DFT results

According to DFT-HSE06, an O vacancy holding one H (charge 0; as H on metal; the missing O was bonded to 2 In and 1 Ga; nearest metals Ga at 1.6 Å, In at 1.7 Å, Ga at 3.3 Å, In at 3.4 Å and Zn at 3.5 Å) in amorphous In-Ga-Zn oxide (In:Ga:Zn = 2:1:2) (remark: not checked against measurements; a learned potential made the glass; it may ionize in a larger cell) has an energy above the average of the two neighbouring charge states (positive values indicate a form that is never stable) of 1.13 eV.
At the DFT-HSE06 level, interstitial H (charge 0; as H on metal; nearest metals Zn at 1.8 Å, In at 2.7 Å, In at 3.0 Å, Zn at 3.4 Å and Zn at 3.5 Å) in a-InGaZnO4 (low density, 5.24 g/cc) (remark: not checked against measurements; a learned potential made the glass) shows an energy above the mean of the adjacent charge states, positive if this form is never stable, only the hydride counted at -1 of 2.33 eV.